Crystal & Symmetry & Case & Functional & Remark & Calculated maximum gap around the Fermi energy [eV] & Calculated energy gap between occupied and unoccupied states [eV] \\
\hline
ordered MoS$_{1.5}$Te$_{0.5}$ & C2/m & - & r²SCAN & - & 0.686 & 0.686 \\
H4MnO2Br2 & C2/m & neutral Mn interstitial, 36-atom cell & r²SCAN & not the ground state & 2.277 & 2.277 \\